r²SCAN+rVV10 predicts that Li$_{4}$YbAs$_{2}$ [R$\bar{3}$m, #166] has a volume of 17.3 Å^3/atom.